Computed values

Formula & Symmetry & Functional & Result \\
\hline
Au3In & Pm-3m & DFT (LDA) & mean density of states in a window of roughly ±0.2 eV centred on EF 0.310 states/eV per atom; average electron speed at the Fermi level 11.66 10⁵ m/s \\
Cl2CuI2Sb & P3m1 & PBE+D3+U & mean density of states in a window of roughly ±0.2 eV centred on EF 0.349 states/eV per atom \\